Computed values

NbV2O3 in P4/mmm | r2SCAN | formation enthalpy -2.2 eV atom⁻¹
(010) Bi2OI4 surface in P-1 | r²SCAN+rVV10 | surface energy per unit area 0.2 J/m2
Sc3ZrRu4 in Im-3m, gap: HSE06, wavelength: 365, period: 100, width: 30, height: 150 | r²SCAN, with independent particles | film refractive index at 365 nm 3.76 | thin-film extinction coefficient (k) at λ = 365 nm 2.47
V4S7 in P-3 | r2SCAN | mean atomic volume 18 Å^3/atom
Sr4TiTa3O12 in P4/mcc | r2SCAN | magnetization M 0.0 Bohr magnetons per atom
ScTiS3 in R-3 | r2SCAN | bulk modulus 65 GPa
Mg4HgCd2ZnSb16 in I222, temperature: 600, bands: hse06, carriers: holes, doping: 19 | strained cells' levels (r²SCAN, without spin-orbit coupling) | valence-band deformation potential 1.5 eV
MgSi2As2Br2 in R-3m, temperature: 300 | r²SCAN+rVV10 | lattice thermal conductivity along the c axis at room temperature (BTE, r2SCAN) 0.91 W/(m·K)